Computed values

With LDA, we obtain for a bismuth-on-tellurium substitution in AgHg<sub>2</sub>InTe<sub>4</sub> (space group I-42m) (1 of 16 replaced) (remark: doubtful: it includes the strain energy of another functional's geometry) a substitution energy E<sub>sub</sub> of 1.10 eV.
Calculations on a neutral Sb interstitial in Al8P6AsSb (space group Amm2) (32-atom cell, from the pure elements) with r2SCAN (remark: doubtful: the cell, or its vacuum, may be too small for this result) yield an energy of formation of 4.34 eV.